Simulation summary

1. BaP2N4 in Imm2: r²SCAN modulus of elasticity in shear 97 GPa, modulus of elasticity in tension 236 GPa
2. HfLa3As5 in P63/mcm, nonmagnetic calculation: r²SCAN modulus of elasticity in shear 41 GPa, modulus of elasticity in tension 104 GPa
3. Ga2SO2F4(SO4)2 in P1: r2SCAN+rVV10 modulus of elasticity in shear 18.6 GPa, modulus of elasticity in tension 47.8 GPa
4. Zn7Mg3Sc2 in P-3m1: r²SCAN modulus of elasticity in shear 42 GPa, modulus of elasticity in tension 105 GPa
5. Al3CoGd2 in P63/mmc: r²SCAN modulus of elasticity in shear 57 GPa, modulus of elasticity in tension 139 GPa
6. ScCuSn in P63mc: GGA-PBE modulus of elasticity in shear 55 GPa, modulus of elasticity in tension 136 GPa
7. AgAlS2 (silver aluminum sulfide) in P3m1: r2SCAN+rVV10 modulus of elasticity in shear 33 GPa, modulus of elasticity in tension 89 GPa
8. HgK2O2 in I4/mmm: r2SCAN+rVV10 modulus of elasticity in shear 16 GPa, modulus of elasticity in tension 43 GPa